At the DFT-r2SCAN level, BaLa₅In₆ [P2/m, No. 10] shows an occupation n_5p per Ba atom of 5.9, an occupied Ba 5p band centre relative to E_F of -13.85 eV, an occupation n_5d per La atom of 2.2, an occupied La 5d band centre relative to E_F of -1.70 eV, an occupation n_4f per La atom of 0.1 and an occupied La 4f band centre relative to E_F of -0.93 eV.